{"compound": "hydroxylated m-HfO2(-111) (2.3 terminal OH/nm², 2.3 bridging OH/nm²)", "system": "MoCl5 adsorbed, 1.31 nm² periodic slab model", "method": "rev-vdW-DF2//r2SCAN+rVV10", "remark": "not checked against measurements; includes a rearrangement of the surface", "molecular adsorption energy (negative if bound) [eV]": -2.77}
{"compound": "bare (110) face of tungsten", "system": "tetrakis(dimethylamido)hafnium adsorbed on a full inhibitor layer of benzoic acid (bound by PhCOOH → C7H5O2* + ½ H2; 2.0 per nm²), less one molecule per cell,, 1.48 nm² periodic slab model", "method": "optB88-vdW//r2SCAN+rVV10", "remark": "not checked against measurements", "molecular adsorption energy (negative if bound) [eV]": -1.68}
{"compound": "OH/H-terminated Si0.5Ge0.5(100) (Si-OH and Ge-H on every dimer, alternating from side to side along the row)", "system": "RuO4 adsorbed, 1.22 nm² periodic slab model", "method": "r2SCAN+rVV10", "remark": "not checked against measurements; a lower, reacted state exists; an electron probably moves on adsorption; one random arrangement of the alloy", "molecular adsorption energy (negative if bound) [eV]": -0.83}
{"compound": "amorphous SiO2 surface bearing 4.1 OH groups per nm²", "system": "MoCl5 adsorbed on a full inhibitor layer of octylphosphonic acid (bound by OctPO3H2 + OH* → PC8H18O3* + H2O; 4.1 per nm²), 1.45 nm² periodic slab model", "method": "rev-vdW-DF2//r2SCAN+rVV10", "remark": "not checked against measurements; one patch of a glass that a learned potential made; the slab has a lower form", "molecular adsorption energy (negative if bound) [eV]": -0.50}
{"compound": "clean a-Al2O3 surface", "system": "HfCl4 adsorbed on a full inhibitor layer of aniline (bound by aniline → C6H6N* + H*; 2.7 per nm²), less one molecule per cell,, 1.11 nm² periodic slab model", "method": "ωB97M-V//r2SCAN+rVV10", "remark": "not checked against measurements; one patch of a glass that a learned potential made", "molecular adsorption energy (negative if bound) [eV]": -2.04}
{"compound": "hydroxylated (-111) surface of monoclinic ZrO2, with 4.5 bridging OH groups per nm²", "system": "H2 adsorbed on a full inhibitor layer of ethanol (bound by EtOH + OH* → C2H5O* + H2O; 4.5 per nm²), 1.33 nm² periodic slab model", "method": "ωB97M-V//r2SCAN+rVV10", "remark": "r2SCAN+rVV10 missed its lab check on layers' densities and losses", "molecular adsorption energy (negative if bound) [eV]": -0.15}
{"compound": "bare Mo(110)", "system": "MoCl5 adsorbed on a full inhibitor layer of thiophene (bound by thiophene → C4H4S*; 2.6 per nm²), 1.54 nm² cell", "method": "optB88-vdW//r2SCAN+rVV10", "remark": "not checked against measurements", "molecular adsorption energy (negative if bound) [eV]": -2.24}
{"compound": "wurtzite CoO(0001) with 5.7 bridging OH per nm² (a model of cobalt's native oxide)", "system": "HfCl4 adsorbed on a full inhibitor layer of 3-hexyne (bound by hexyne + H* → C6H11*; 2.8 per nm²), 1.40 nm² cell", "method": "r2SCAN+rVV10", "remark": "not checked against measurements", "molecular adsorption energy (negative if bound) [eV]": -0.37}
{"compound": "bare TiN(100) slab", "system": "tricarbonyl(trimethylenemethane)ruthenium adsorbed on a full inhibitor layer of 2,2,6,6-tetramethyl-3,5-heptanedione (enol) (bound by Hthd → C11H19O2* + ½ H2; 1.7 per nm²), 1.78 nm² periodic slab model", "method": "rev-vdW-DF2//r2SCAN+rVV10", "remark": "not checked against measurements", "molecular adsorption energy (negative if bound) [eV]": -0.37}
{"compound": "β-Si3N4(0001) with 6.0 OH and 6.0 NH per nm², carrying the product of O-H* + Ru(EtCp)(dmpd) → O-Ru(EtCp)* + Hdmpd", "system": "H2 adsorbed, 1.50 nm² periodic slab model", "method": "r2SCAN+rVV10", "remark": "not checked against measurements; includes a rearrangement of the surface; the reference surface relaxed to a lower form; the slab has a lower form", "molecular adsorption energy (negative if bound) [eV]": -0.58}
{"compound": "bare (111) face of copper", "system": "HfCl4 adsorbed on a full inhibitor layer of phenol (bound by phenol → C6H5O* + ½ H2; 4.7 per nm²), less one molecule per cell,, 1.48 nm² periodic slab model", "method": "r2SCAN+rVV10", "remark": "not checked against measurements; the inhibitors move aside, over an unknown barrier", "molecular adsorption energy (negative if bound) [eV]": -0.96}
{"compound": "bare C54-TiSi2(001)", "system": "H2O adsorbed on a full inhibitor layer of ethanol (bound by EtOH → C2H5O* + H*; 5.1 per nm²), 1.57 nm² cell", "method": "RPBE//r2SCAN+rVV10", "remark": "r2SCAN+rVV10 missed its lab check on layers' densities and losses; the reference surface relaxed to a lower form; the slab has a lower form", "molecular adsorption energy (negative if bound) [eV]": 0.13}
{"compound": "bare Ru(0001)", "system": "tris(acetylacetonato)ruthenium adsorbed on a full inhibitor layer of bis(dimethylamino)dimethylsilane (bound by SiMe2(NMe2)2 → SiC6H17N2* + ½ H2; 1.9 per nm²), 1.57 nm² cell", "method": "optB88-vdW//r2SCAN+rVV10", "remark": "not checked against measurements", "molecular adsorption energy (negative if bound) [eV]": -1.43}
{"compound": "bare TaN(100), cubic phase, distorted", "system": "tetrakis(dimethylamido)hafnium adsorbed on a full inhibitor layer of aniline (bound by aniline → C6H6N* + ½ H2; 3.9 per nm²), less one molecule per cell,, 1.54 nm² periodic slab model", "method": "r2SCAN+rVV10", "remark": "not checked against measurements; its electronic state is in doubt; the ideal slab's distortion is peculiar to this cell", "molecular adsorption energy (negative if bound) [eV]": -1.19}
{"compound": "disordered RuO2 layer on Ru(0001), with 3.8 OH per nm² (a model of ruthenium's native oxide)", "system": "bis(ethylcyclopentadienyl)ruthenium adsorbed on a full inhibitor layer of bis(dimethylamino)dimethylsilane (bound by SiMe2(NMe2)2 + H* → SiC4H12N* + C2H7N; 1.9 per nm²), 1.57 nm² cell", "method": "rev-vdW-DF2//r2SCAN+rVV10", "remark": "not checked against measurements; its electronic state is in doubt; one patch of a glass that a learned potential made", "molecular adsorption energy (negative if bound) [eV]": -0.68}
{"compound": "amorphous WO3 with 4.1 OH per nm² (a model of tungsten's native oxide), carrying the product of O-H* + Mo(NMe2)4 → O-Mo(NMe2)3* + HNMe2", "system": "H2 adsorbed, 1.46 nm² periodic slab model", "method": "r2SCAN+rVV10", "remark": "not checked against measurements; one patch of a glass that a learned potential made; the precursor's own reaction is doubtful", "molecular adsorption energy (negative if bound) [eV]": -0.09}
{"compound": "H/Si(110) (1 H on each first-layer Si)", "system": "RuO4 adsorbed, 1.25 nm² periodic slab model", "method": "rev-vdW-DF2//r2SCAN+rVV10", "remark": "not checked against measurements; a lower, reacted state exists; an electron probably moves on adsorption", "molecular adsorption energy (negative if bound) [eV]": -0.31}
{"compound": "amorphous InGaZnO4 surface bearing 6.9 OH groups per nm²", "system": "RuO4 adsorbed, 1.16 nm² periodic slab model", "method": "rev-vdW-DF2//r2SCAN+rVV10", "remark": "not checked against measurements; one patch of a glass that a learned potential made; the slab has a lower form", "molecular adsorption energy (negative if bound) [eV]": -0.64}
{"compound": "amorphous Ta2O5 with 4.7 OH per nm²", "system": "MoO2Cl2 adsorbed on a full inhibitor layer of acetylacetone (enol) (bound by Hacac + OH* → C5H7O2* + H2O; 3.1 per nm²), less one molecule per cell,, 1.27 nm² cell", "method": "HSE06-D3(BJ)//r2SCAN+rVV10", "remark": "not checked against measurements; one patch of a glass that a learned potential made; the slab has a lower form", "molecular adsorption energy (negative if bound) [eV]": -1.67}
{"compound": "bare (111) face of iridium", "system": "bis(ethylcyclopentadienyl)ruthenium adsorbed on a full inhibitor layer of (dimethylamino)trimethylsilane (bound by SiMe3(NMe2) → SiC5H14N* + ½ H2; 1.9 per nm²), less one molecule per cell,, 1.59 nm² periodic slab model", "method": "r2SCAN+rVV10", "remark": "not checked against measurements", "molecular adsorption energy (negative if bound) [eV]": -1.33}
{"compound": "a-TiO2 at 4.1 OH nm⁻² with surface-bound O-Ru(EtCp)* from the Ru(EtCp)(pyrrolyl) + O-H* ligand-exchange step with pyrrole elimination", "system": "H2 adsorbed, 1.46 nm² periodic slab model", "method": "r2SCAN+rVV10", "remark": "not checked against measurements; one patch of a glass that a learned potential made", "molecular adsorption energy (negative if bound) [eV]": -0.29}
{"compound": "bare (111) face of platinum", "system": "tricarbonyl(trimethylenemethane)ruthenium adsorbed on a full inhibitor layer of butanal (bound by butanal → C4H7O* + ½ H2; 5.4 per nm²), 1.67 nm² periodic slab model", "method": "rev-vdW-DF2//r2SCAN+rVV10", "remark": "not checked against measurements; the reference layer relaxed to a lower form", "molecular adsorption energy (negative if bound) [eV]": -0.34}